We ran r²SCAN on a (0 0 1)-oriented tetragonal Ta2ZnO6 surface (P42/mnm) (film 4.6 angstroms in thickness) and found that its electron affinity is 6.97 eV.

We ran r²SCAN on substitutional Bi on the Pt site (site 4 of 4) in a sheet of ordered PtS0.75Se1.25 (8.33% Bi substitution) (remark: doubtful) and found that its electron affinity is 4.86 eV.

We ran r²SCAN on a (0 1 0)-oriented monoclinic Sn3GeSi2 surface (Cm) (H-terminated 4.2 Å slab) and found that its electron affinity is 3.02 eV.

We ran r²SCAN on the (001) surface of KTlCl4 (I41/a) (11.3 Å film) and found that its electron affinity is 5.06 eV.

When the (100) surface of TiSiO4 (P-421m) (4.4 Å film) is calculated with HSE06, the electron affinity is 4.16 eV.

When a (3 1 1)-oriented cuprite Cu2O surface (film 3.8 angstroms in thickness) is calculated with r²SCAN, the electron affinity is 4.32 eV. Experiment gives Cu2O (cuprite, Pn-3m) an electron affinity of 3.1 eV (300 K, approximate).

When a (11-20)-oriented rhombohedral CsO3Cl surface (R3m) (film 12.7 angstroms in thickness) is calculated with HSE06@PBE, the electron affinity is 0.76 eV.

When a sheet of SbSeCl (P3m1) (2 layers) is calculated with r²SCAN+D3(BJ) (remark: doubtful), the electron affinity is 4.36 eV.

We ran HSE06 on a sheet of Ge2ZrF8 (C2/m) (3 layers) and found that its electron affinity is 2.05 eV.

We ran HSE06+D3 on a sheet of SiTe (Cmc21) (3 layers) and found that its electron affinity is 3.76 eV.

When a (1 0 0)-oriented tetragonal TlAgI2 surface (I4/mcm) (film 12.3 angstroms in thickness) is calculated with HLE17, the electron affinity is 5.05 eV.

We ran optPBE-vdW on a (11-20)-oriented hexagonal CuSrSb surface (P63/mmc) (film 4.5 angstroms in thickness) and found that its electron affinity is 3.06 eV.